Simulation summary

compound; space group; system; theory; remark; result
gaseous silylene (SiH2); -; Si atom (bonded to 2 H), isolated molecule; r2SCAN ΔSCF on r2SCAN+rVV10 geometries; -; "core-level Si 2p3/2 binding energy (from the vacuum level, calibrated to one measured line) 108.28 eV; core-level Si 2p3/2 binding-energy shift (relative to Si bonded to 4 H in gaseous SiH4) 1.19 eV; initial-state part of the Si 2p3/2 shift (relative to Si bonded to 4 H in gaseous SiH4) 0.78 eV; final-state (screening) part of the Si 2p3/2 shift (relative to Si bonded to 4 H in gaseous SiH4) 0.41 eV"
wurtzite-type Al0.75Sc0.25N(0001) capacitor with C-terminated TaC(111) electrodes at zero bias; -; 8 cation planes in the film, cation-ordered with zigzag chains of the minority species, lattice mismatch taken up by straining the rock-salt TaC, sharp-interface monodomain model; LDA on r2SCAN+rVV10 geometries; the same calculation in HSE06 missed its lab check; "electron barrier (interface that the polarization points away from) 1.73 eV; electron barrier (interface that the polarization points toward) 2.41 eV; hole barrier (interface that the polarization points away from) 1.90 eV; hole barrier (interface that the polarization points toward) 1.23 eV"
MoSi2; I4/mmm, no. 139; interstitial Ge; r²SCAN; "not checked against measurements; may not be converged with the cell's size; a lower, disordered structure isn't counted; it pushes an atom of Si off its site"; solution energy (against bulk Ge) 6.11 eV
gaseous MoOCl2; -; 10 Pa in 100 Pa of N2; unimolecular rate theory on CCSD(T)//PBE0-D3(BJ); the same calculation in ωB97M-V missed its lab check on main-group rates; "log10 of an upper bound on the total one-step unimolecular decomposition rate in s⁻¹ (100 °C) -44.1; log10 of an upper bound on the total one-step unimolecular decomposition rate in s⁻¹ (200 °C) -32.1; log10 of an upper bound on the total one-step unimolecular decomposition rate in s⁻¹ (300 °C) -24.4; log10 of an upper bound on the total one-step unimolecular decomposition rate in s⁻¹ (400 °C) -19.0"
pristine Ir(111); -; "surface Ir atom (bonded to 9 Ir, and to C and Si of the adsorbate; 0.4 Å above the adsorbate-free surface's top heavy atom; one of 2 alike) beside reacted SiMe3(NHSiMe3) (split into C4H13NSi2 (on Ir) and 2 × CH3 (on Ir)), adsorbate coverage of 0.98 per nm²"; r2SCAN on r2SCAN+rVV10 geometries; other products may be lower; "Bader charge of Ir (ground state) -0.43 e; Bader charge of Ir (with the core hole, counting its charge) -0.54 e"
two-atom system of uncharged Zr and Nb in free space; -; lowest-energy state found, separate α and β spatial orbitals; scalar-relativistic r2SCAN; -; "net number of unpaired spins (1.4 Å apart) 1; net number of unpaired spins (1.5 Å apart) 1; net number of unpaired spins (1.6 Å apart) 1; net number of unpaired spins (2 Å apart) 3"
diamond cubic Si; Fd-3m, no. 227; Au at a substitutional site neighboring N at a substitutional site, charge 0, spin 1, about C3v symmetry, nucleus: Si with 3 Si at 2.34 Å and 1 Au at 2.41 Å, 2.41 Å from the atom with the most spin, mean of 3 alike; HSE; the ground state is unsure; "net spin on the atom (in its Voronoi cell) 0.264 electrons; net s spin on the atom (in its PAW sphere) 0.013 electrons; net p spin on the atom (in its PAW sphere) 0.096 electrons; net d spin on the atom (in its PAW sphere) 0.004 electrons"
heavily Sb-doped Si3Ge (P-4m2) with 0.694% substitution on the Si sublattice (2.5×10²⁰ cm⁻³); -; ordered alloy, periodic array of neutral dopants, site beside 2 Si and 2 Ge, at the undoped r2SCAN lattice, site symmetry mm2, no spin-orbit coupling; r²SCAN; "not checked against measurements; another form is close in energy, and other methods may prefer it"; "shift of the valence band edge on doping (aligned at the host's cores) -0.013 eV; spectral weight kept by the valence band edge 99 %; share of the valence band edge on Sb 0.7 %; shift of the conduction band edge on doping (aligned at the host's cores) -0.026 eV; spectral weight kept by the conduction band edge 100 %; share of the conduction band edge on Sb 1.4 %"